crystal  space group  case  functional  remark  nominal tensile strain at the stress maximum [%]
ZrC  Fm-3m  in tension along [110], other stresses relaxed  PBEsol  not checked against measurements; in r2SCAN an instability sets in before the peak  30
IrSi  Pnma  MnP-type structure, axes b < a < c, in tension along [001], other stresses relaxed  r²SCAN  not checked against measurements  17.5
Ni3Si  Pm-3m  L12 structure, in tension along [110], other stresses relaxed  RPBE  not checked against measurements; in r2SCAN an instability sets in before the peak  10
Si2N2O (disilicon dinitride oxide)  Cmc2_1, no. 36  sinoite-type, axes ordered c < b < a, [100] uniaxial tension, transverse and shear stresses relaxed  r²SCAN  not checked against measurements; in r2SCAN an instability sets in before the peak  32.5
Sb2Te3 (antimony telluride)  R-3m, no. 166  tetradymite structure, uniaxial tensile stress along [10-10]  r²SCAN+rVV10  not checked against measurements; in r2SCAN+rVV10 an instability sets in before the peak  23.5